AgCaTeCl [R-3m, #166]
functional: rVV10
volume: 27.0 Å³/atom

corundum V2O3 [R-3c], -2% biaxial strain in the (11-20) plane
functional: r²SCAN
net moment: 0.80 μB/atom

AlCuNiSr [R3m, #160]
functional: SCAN
density of states within about 0.2 eV of the Fermi level: 0.526 states/eV per atom
mean Fermi velocity: 5.833 10⁵ m/s

In4P3Bi [P-43m, #215], fixed In4As3Bi cell
functional: AM05
remark: without LO-TO splitting
top optical phonon: 253 cm-1

Y4PAsBi2 [P2/m, #10], fixed Sc4PAsBi2 cell
functional: rev-vdW-DF2
density of states within about 0.2 eV of the Fermi level: 0.221 states/eV per atom

Zr3La [Pmm2, #25]
functional: r²SCAN
density: 6.558 g/cm³
mean distance to the nearest neighbour: 3.156 Å
lattice constant a: 3.258 Å
lattice constant b: 5.351 Å
lattice constant c: 5.992 Å
mean distance from the La site to its 12 nearest neighbours: 3.373 Å

BaNiZn [P-6m2]
functional: PBEsol
density of states within about 0.2 eV of the Fermi level: 0.503 states/eV per atom
mean Fermi velocity: 4.419 10⁵ m/s
shear modulus (Hill average): 17.66 GPa
Young's modulus (Hill average): 47.23 GPa
elastic constant C11: 75.62 GPa
elastic constant C12: 49.16 GPa

Mo2V [P-3m1, #164]
functional: PET-OMat-S (machine-learned potential)
elastic constant C44: 101.4 GPa
Poisson's ratio (Hill average): 0.339
longitudinal speed of sound in a polycrystal: 6.177 km/s
transverse speed of sound in a polycrystal: 3.047 km/s
elastic Debye temperature: 413.2 K

AlGa2N2As [P3m1, #156], 4 GPa
functional: LDA
theoretical band gap: 0.00 eV

full-Heusler AlCo2Mn, (001) in-plane biaxial strain of +0.8%
functional: HSE12s
theoretical band gap: 0.00 eV

AlCdSiN3 [P2_1, #4]
functional: evGW0@r2SCAN
theoretical band gap: 3.54 eV

Li4Cs2PSb [Pmm2, #25]
functional: PBEsol
lowest optical phonon at the zone centre (negative if imaginary): 29.31 cm⁻¹

Ca2KRbP2 [P4mm, #99]
functional: PBEsol
remark: without LO-TO splitting
top optical phonon: 252 cm-1

Al5GaP3As3 [P3m1, #156]
functional: LDA
theoretical smallest direct gap: 1.373 eV

TiBaN2 [P4/nmm, #129]
functional: PBEsol on HSE06 bands+SOC
remark: doubtful
electron mobility at 300 K (along c): 0.036 cm²/(V s)

lead(II) fluoride (PbF2) [Fm-3m, #225]
functional: HSE06
remark: doubtful: it includes the strain energy of another functional's geometry
energy of formation: -2.42 eV/atom
measured: formation enthalpy -676.13 kJ/mol (beta)

Zn2RhCa [R3m, #160]
functional: HSE06
theoretical band gap: 0.00 eV

MoNa2OF5 [I4mm, #107]
functional: HSE06
largest spin moment on one atom: 0.532 μB

In4AsBi3 [P-43m, #215]
functional: r²SCAN
theoretical band gap: 0.00 eV

Ba2GeS4 [Ama2, #40]
functional: r²SCAN
lowest optical phonon at the zone centre (negative if imaginary): 37.54 cm⁻¹
mean electronic relative permittivity: 4.521
long-wavelength refractive index (mean over directions): 2.126

LiKTe [P-6m2, #187]
functional: TPSSh
theoretical smallest direct gap: 3.056 eV

AuNaCs2O [P4/mmm, #123]
functional: SevenNet-l3i5+D3(BJ) (machine-learned potential)
volume: 31.5 Å³/atom

ordered SnS1.5Te0.5 [P3m1, #156]
functional: LDA
remark: without LO-TO splitting
top optical phonon: 327 cm-1

AlRu4Mo3 [Cmmm, #65]
functional: PBEsol
phonon-limited resistivity at 300 K: 22.0 μΩ cm